DFT results

1. Bi2RbF7 [Cmm2]: DFT (r2SCAN) formation energy -2.69 eV per atom
2. cubic cadmium peroxide: DFT (r2SCAN) formation energy -0.67 eV per atom
3. PdHfS4 [P-3m1]: optB86b-vdW formation energy -0.94 eV per atom
4. NbNaO2 [R3m]: hybrid DFT (HSE06) formation energy -2.29 eV per atom
5. ordered Na0.25Li0.75I [Pca21]: r2SCAN+rVV10 formation energy -1.36 eV per atom
6. NaCuTe [P21/m]: r2SCAN+rVV10 formation energy -0.57 eV per atom
7. RuVP [Pnma]: DFT (r2SCAN) formation energy -0.80 eV per atom
8. BaFe2Al6Si3 [P6/mmm]: DFT (r2SCAN) formation energy -0.30 eV per atom